DFT results

α-cristobalite SiO2(101) with 4.9 single silanols per nm², reaction OH* + BuSH → SBu* + H2O (BuSH = butanethiol), 1.63 nm² cell, gas at 10 Pa by transition-state theory on ωB97M-V//r²SCAN+rVV10 (remark: r2SCAN+rVV10 missed its lab check on sticking probabilities) → common logarithm of the net per-site reaction rate in s⁻¹ at 150 °C, competition from other reactions ignored -13.7, common logarithm of the net per-site reaction rate in s⁻¹ at 250 °C, competition from other reactions ignored -11.4, common logarithm of the net per-site reaction rate in s⁻¹ at 350 °C, competition from other reactions ignored -9.8, common logarithm of the net per-site reaction rate in s⁻¹ at 450 °C, competition from other reactions ignored -8.7